a-Ta0.74Zr0.21Si0.05Ox | r2SCAN+rVV10 (remark: a learned potential made the glass; this method failed its lab check; its conductivities tend to be low) | harmonic (Allen-Feldman) thermal conductivity at 100 K 0.357 W m⁻¹ K⁻¹ | harmonic (Allen-Feldman) thermal conductivity at 150 K 0.479 W m⁻¹ K⁻¹ | harmonic (Allen-Feldman) thermal conductivity at 200 K 0.566 W m⁻¹ K⁻¹ | harmonic (Allen-Feldman) thermal conductivity at 250 K 0.631 W m⁻¹ K⁻¹ | harmonic (Allen-Feldman) thermal conductivity at 400 K 0.744 W m⁻¹ K⁻¹ | harmonic (Allen-Feldman) thermal conductivity at 500 K 0.782 W m⁻¹ K⁻¹
amorphous hafnium aluminum zirconium oxynitride (Hf0.8Al0.15Zr0.05O1.238N0.458) | r2SCAN+rVV10 (remark: a learned potential made the glass) | density d 8.92 g/cm³
a-Zr0.5Nb0.3La0.2Ox | r2SCAN+rVV10 (remark: a learned potential made the glass) | density d 5.46 g/cm³
amorphous Si78B22 oxynitride with 36% N | r2SCAN+rVV10 (remark: a learned potential made the glass) | average B Born effective charge Z* 2.06 e | average N Born effective charge Z* -2.04 e | average O Born effective charge Z* -1.75 e | average Si Born effective charge Z* 3.23 e